Simulation summary

According to RPBE, Se_S in manganese sulfide (R3̄m) (1-in-14 replacement) has a total spin magnetic moment of the cell of 0.000 Bohr magnetons and a maximum site-projected spin moment of 4.003 Bohr magnetons.
At the DFT-PBEsol level, B_C in spherocobaltite (cobalt carbonate) (25% B-doped) (remark: not the ground state) shows a total spin magnetic moment of the cell of 13 Bohr magnetons and a maximum site-projected spin moment of 2.645 Bohr magnetons.
At the DFT (LDA) level, O substituting for N (site 1 of 4) in Ge3Si3N8 (C2) (12.5% O) (remark: doubtful) shows a total spin magnetic moment of the cell of 0.361 Bohr magnetons and a maximum site-projected spin moment of 0.226 Bohr magnetons.
At the DFT-PBEsol level, a neutral Ga-on-P antisite (site 1 of 3) in Ga5AlP3As3 (Pmm2) (24-atom cell) (remark: doubtful) shows a total spin magnetic moment of the cell of 0.468 Bohr magnetons and a maximum site-projected spin moment of 0.082 Bohr magnetons.
At the DFT-PBEsol level, Mg_In in InScN₂ (R3̄m) (biaxial ε∥ = +1.6% in (0001) ({111} in cubic indices), 1/7 substitution) (remark: doubtful) shows a total spin magnetic moment of the cell of 0.240 Bohr magnetons and a maximum site-projected spin moment of 0.017 Bohr magnetons.
According to DFT-PBEsol, v_Si[0] (next to 3 N and 1 O) in BaSi₆N₈O (Imm2) (cell size N_atoms = 32) has a total spin magnetic moment of the cell of 3.998 Bohr magnetons.
According to PBEsol+U, v_Pb[0] (site 4 of 5) in Ti₄HfPb₅O₁₅ (Cm) (cell size N_atoms = 25) (remark: doubtful) has a total spin magnetic moment of the cell of 0.002 Bohr magnetons.
According to WC, P substituting for O in geikielite (MgTiO3) (R-3) (8.33% P) has a total spin magnetic moment of the cell of 1 Bohr magnetons and a maximum site-projected spin moment of 0.606 Bohr magnetons.
At the optB88-vdW level, Ga_Te[0] (next to 3 Ga) in a sheet of AlGaTe₂ (supercell of 36 atoms at an in-plane biaxial strain of -0.8%) (remark: doubtful) shows a total spin magnetic moment of the cell of 0.955 Bohr magnetons.
According to DFT-PBE, In_As[0] in In₂PAs (P4̄m2) (cell size N_atoms = 32) (remark: doubtful: the moment doesn't fit the electron count, so bands are partly filled on this k-mesh) has a total spin magnetic moment of the cell of 1.034 Bohr magnetons and a maximum site-projected spin moment of 0.138 Bohr magnetons.
At the DFT-PBEsol level, Fᵢ[0] in TiLi₈O₆ (P6₃cm) (cell size N_atoms = 30) shows a total spin magnetic moment of the cell of 1 Bohr magnetons and a maximum site-projected spin moment of 0.430 Bohr magnetons.
According to DFT-PBEsol, Nb_Zr in zirconium diselenide (P2₁/c) (12.5% Nb-doped) (remark: doubtful: the moment doesn't fit the electron count, so bands are partly filled on this k-mesh) has a total spin magnetic moment of the cell of 0.852 Bohr magnetons and a maximum site-projected spin moment of 0.413 Bohr magnetons.
According to DFT-PBEsol, v_Hf[0] in hafnium titanate (P2₁2₁2) (cell size N_atoms = 24) has a total spin magnetic moment of the cell of 4 Bohr magnetons and a maximum site-projected spin moment of 0.541 Bohr magnetons.
At the DFT-PBEsol level, v_B[0] (next to 4 P) in B₃P₂As (I4̄m2) (cell size N_atoms = 30) (remark: doubtful: the moment doesn't fit the electron count, so bands are partly filled on this k-mesh) shows a total spin magnetic moment of the cell of 0.653 Bohr magnetons and a maximum site-projected spin moment of 0.050 Bohr magnetons.
According to PBE0, a neutral Li interstitial in zinc-blende BeSe (F-43m) (32-atom cell) (remark: doubtful) has a total spin magnetic moment of the cell of 0.250 Bohr magnetons and a maximum site-projected spin moment of 0.007 Bohr magnetons.
According to DFT-PBE, a neutral N vacancy (site 2 of 6) in Ga5InN6 (P3m1) (48-atom cell) (remark: doubtful) has a total spin magnetic moment of the cell of 0.375 Bohr magnetons and a maximum site-projected spin moment of 0.020 Bohr magnetons.
According to PBE+D3(BJ), v_Cs[0] in LaCsS₂ (R3̄m) (biaxial ε∥ = +2%, (0001) plane in the ordered lattice's basis, cell size 28 atoms) has a total spin magnetic moment of the cell of 0.921 Bohr magnetons and a maximum site-projected spin moment of 0.094 Bohr magnetons.
At the DFT-PBE level, Bi_Se in Cd₂MgSeTe₂ (P3m1) (1-in-4 replacement) (remark: doubtful) shows a total spin magnetic moment of the cell of 0.440 Bohr magnetons and a maximum site-projected spin moment of 0.088 Bohr magnetons.
According to DFT-PBE, v_Al[0] (site 2 of 3) in AlGaAs₂ (P3m1) (cell size N_atoms = 48) (remark: doubtful: the moment doesn't fit the electron count, so bands are partly filled on this k-mesh) has a total spin magnetic moment of the cell of 0.714 Bohr magnetons and a maximum site-projected spin moment of 0.116 Bohr magnetons.
According to DFT (LDA), Zn_Li in lithium fluoride (I4/mmm) ((001)-oriented, in-plane biaxial strain of +0.5%, 1 of 16 sites doped) has a total spin magnetic moment of the cell of 0.971 Bohr magnetons and a maximum site-projected spin moment of 0.380 Bohr magnetons.
At the DFT-r2SCAN level, a neutral H interstitial in Hf3TiO8 (I-42m) (24-atom cell) (remark: doubtful) shows a total spin magnetic moment of the cell of 0.180 Bohr magnetons and a maximum site-projected spin moment of 0.392 Bohr magnetons.
According to DFT-PBE, La_Ti in half-Heusler SnPtTi (1-in-8 replacement) (remark: doubtful: the moment doesn't fit the electron count, so bands are partly filled on this k-mesh) has a total spin magnetic moment of the cell of 0.702 Bohr magnetons and a maximum site-projected spin moment of 0.098 Bohr magnetons.
According to RPBE, As_Se (site 4 of 10) in HgZn₃Cd₈S₂Se₁₀ (P1) (1-in-10 replacement) (remark: doubtful) has a total spin magnetic moment of the cell of 0.264 Bohr magnetons and a maximum site-projected spin moment of 0.107 Bohr magnetons.
According to DFT-PBE, Cu_Mg (site 2 of 2) in Mg₂GeSiO₆ (R3) (1-in-8 replacement) has a total spin magnetic moment of the cell of 1 Bohr magnetons and a maximum site-projected spin moment of 0.645 Bohr magnetons.